LAK on r2SCAN geometries run on amorphous phase of In-Ga-Zn-O with 2:1:3 cation stoichiometry, O atom (bonded to 1 In, 2 Ga and 1 Zn; 3.30 Å from the defect) at an O vacancy with one H 3.7 Å away (charge +1; as H on metal; the missing O was bonded to 3 In and 2 Zn; the metals nearest to the vacant site are Zn at 2.2 Å, In at 2.2 Å, In at 2.3 Å, In at 2.5 Å and Zn at 2.5 Å) (remark: such values missed their lab check; a learned potential made the glass; the sign means little, as η is near 1) finished: ¹⁷O quadrupole coupling C_Q (eQV_zz/h) = 3.12 MHz
r²SCAN run on amorphous In-Zn-O with In:Zn = 1:1, H atom (of a hydroxyl; nearest O at 1.007 and 1.62 Å; its O has In at 2.12 Å (which has 6 O), In at 2.18 Å (6 O)) at interstitial H (charge -1; as a hydroxyl; nearest metals In at 2.5 Å, In at 2.7 Å, In at 2.8 Å, In at 2.8 Å and In at 3.1 Å) (remark: such values missed their lab check, which had only other elements; a learned potential made the glass; it may ionize in a larger cell; metals trap two of the electrons, and in HSE06 such forms are almost never as stable as charge +1) finished: C_Q(²H) = 0.177 MHz, quadrupole asymmetry parameter η = 0.09
LAK on r2SCAN+rVV10 geometries run on HfS2 (P-3m1) with 5.56% As substitution for S (1.7×10²¹ cm⁻³), bulk layered crystal, periodic array of neutral dopants, at the undoped r2SCAN+rVV10 lattice, no spin-orbit coupling (remark: not checked against measurements; its carriers are neither clearly free nor bound; the valence band edge is ill-defined) finished: change in energy with doping of the lowest level split from the top of the valence band, for minority spin = -0.223 eV, spectral weight of the lowest VBM-derived level (minority spin) = 54 %, shift of the second-lowest minority-spin VBM-derived level upon doping = 0.119 eV, minority-spin spectral weight of the second-lowest VBM sublevel = 7 %, minority-spin shift upon doping of the 3rd-lowest valence-band-edge sublevel = 1.044 eV, minority-spin VB-edge spectral weight in the third-lowest split level = 33 %
r²SCAN run on amorphous In-Zn-O with In:Zn = 1:5, Zn atom (bonded to 4 O; 3.08 Å from the defect) at interstitial H (charge -1; as a hydroxyl; nearest metals Zn at 2.4 Å, Zn at 2.6 Å, Zn at 2.7 Å, Zn at 2.9 Å and Zn at 3.0 Å) (remark: not checked against measurements; a learned potential made the glass; it may ionize in a larger cell; metals trap two of the electrons, and in HSE06 such forms are almost never as stable as charge +1; without the cell's charged background, about 0.2 eV higher per unit of positive charge; with the core hole its sign may differ) finished: Zn 1s XPS binding energy shift (initial-state approximation) referenced to the mean of all Zn sites in the defect-free film = -0.01 eV, initial-state contribution to the Zn 1s binding energy shift, referenced to the same atom with no defect present = 0.01 eV
r2SCAN+rVV10//rev-vdW-DF2 run on ligand dissociation step Al(CH3CH(CH2)CH3)F2_ads → AlF2_ads + CH3CH(CH2)CH3_ads on the Al-terminated NiAl(100) slab (remark: the same calculation in rev-vdW-DF2 missed its lab check) finished: activation energy from the adsorbed reactant = 0.75 eV, transition-state energy referenced to the vapor-phase reactant = -2.25 eV
r2SCAN+rVV10 run on wurtzite-structure ZnO with 25% of its cation sites occupied by Cd, (0001) film at -2% biaxial strain, one quasi-random Zn36Cd12O48 cell, lowest unconstrained path found for polarization reversal in 48 formula units finished: volume per cation site at the transition state = 25.38 Å^3, c/a ratio at the transition state = 1.703, theoretical VBM–CBM gap (at the transition state) = 0.71 eV
r²SCAN run on corundum (Al2O3), Tc_Al defect, in its lowest form at each charge (remark: not checked against measurements) finished: (1+/0) level relative to the valence band maximum = 3.40 eV, d(E_T − E_V)/dp, +1/0 level = 3 meV/GPa, d[E_C − ε(+1/0)]/dP = 46 meV/GPa
TASK on r2SCAN+rVV10 geometries run on parallel-plate capacitor of wurtzite-type Al0.67Sc0.33N(0001) with both Mo(110) plates grounded, 8 cation planes thick, ordered alloy with zigzag chains of the rarer cation, bcc Mo strained to fit the film, single domain, with 1/3 F added for each outermost cation at its top interface, polarized away from the top interface (remark: not checked against measurements; an interface reacted) finished: top-interface CBO shift from the stoichiometric-interface value = 0.04 eV
LAK on r2SCAN geometries run on amorphous phase of In-Ga-Zn-O with 5:1:3 cation stoichiometry, In atom (bonded to 5 O; to 6 O without the defect; 2.17 Å from the defect) at an O vacancy (charge 0; the missing O was bonded to 3 In and 1 Zn; nearest metals Zn at 1.7 Å, In at 2.0 Å, In at 2.2 Å, In at 2.8 Å and Zn at 3.0 Å) (remark: such values missed their lab check, which had only other elements; a learned potential made the glass; it may ionize in a larger cell) finished: ¹¹⁵In quadrupole coupling C_Q (eQV_zz/h) = 138 MHz
PBE0-D3(BJ)/SMD//B3LYP-D4 with 12 explicit outer waters run on the aqueous equilibrium [Mn(C4H5O6)(H2O)4]⁺ ⇌ [Mn(C4H4O6)(H2O)3] + H2O + H⁺, ligand, in any protonation state: L-tartrate (remark: the same calculation in ωB97M-V/SMD missed its lab check; the method's mean absolute error on like measurements is 2.2 log units) finished: pKa value at 25 °C = 4.1
RPBE//r2SCAN+rVV10 run on hydroxylated HfO2(001) of the monoclinic phase, with 7.6 bridging OH groups per nm², reaction O-H* + SiH3(NiPr2) → O-SiH3* + HNiPr2 (first ligand exchange), 1.06 nm² cell (remark: not checked against measurements) finished: E(pre-reaction complex) − E(surface) − E(gas-phase reactant) = 0.82 eV, reaction energy from separated reactants to separated products at the most favorable site found = -0.66 eV
HSE06 run on Ga-site vacancy close to the HfO2/GaN(0001) interface, 3.5 Å into the GaN from interface 1, the Ga face, (0001), of GaN against HfO2, at a site bonded to 4 N, Fermi level at the VBM of GaN, against α-Ga (remark: one site in one model; includes a wider rearrangement of the stack; a hybrid's energy for a metal is a doubtful reference; not checked against measurements) finished: formation energy, charge state +1 = 5.64 eV